DFT results

LDA run on BaCaCuAl [R3m], on the lattice of BaCaCuGa finished: density of states within about 0.2 eV of the Fermi level = 0.879 states/eV per atom, mean Fermi velocity = 3.021 10⁵ m/s
r²SCAN run on Cu3Ni3Sn2 [Fmmm], -1.5% biaxial strain in the (100) plane finished: computed band gap = 0.0 eV
HSE06 run on CdBe4SSe4 [I-4m2] finished: computed smallest direct gap = 3.195 eV
HSE06 run on B3P2Sb [P3m1, no. 156], biaxially strained by -1.5% in the (0001) plane finished: computed smallest direct gap = 2.489 eV